First-principles data

Crystal & Symmetry & System & Theory & ¹³C hyperfine A-tensor eigenvalue closest to zero [MHz] & ¹³C hyperfine principal value A_2 (intermediate in magnitude) [MHz] & Largest-magnitude principal component of the carbon-13 HFC tensor [MHz] & Core-polarization contribution to the ¹³C isotropic hyperfine coupling constant [MHz] \\
\hline
4H-SiC & P63mc & Mg on Si's site next to Si on C's site, 4H polytype, charge -1, spin 1/2, on the quasi-cubic site of C and the quasi-cubic site of Si, about C3v symmetry, nucleus: C with 4 Si at 1.88 to 1.89 Å, 4.26 Å from the atom with the most spin, mean of 3 alike & HSE & 3.01 & 3.39 & 3.54 & 0.00 \\
carbon & Fd-3m & Au_C center, charge +1, spin 1, about C3v symmetry, nucleus: C with 3 C at 1.50 Å and 1 Au at 1.90 Å, 1.9 Å from the atom with the most spin & HSE & -2.03 & -2.03 & -6.93 & 1.30 \\